- Ta4WTe10 (Cm), Br substitutional on Te (site 5 of 10), 1/30 substitution: HSE06 electronic density of states near the Fermi level (within about 0.4 eV) 0.474 states/eV per atom
- ordered Sn0.5Si1.5S3 (R3): rev-vdW-DF2 mass per unit volume 3.075 g/cm³, mean nearest-neighbour (NN) spacing 2.335 Å, unit cell dimension a 5.955 Å, c-axis length 20.85 Å, mean separation ⟨d⟩ between silicon and its 3 closest neighbors 2.289 Å, mean separation ⟨d⟩ between tin and its 3 closest neighbors 2.674 Å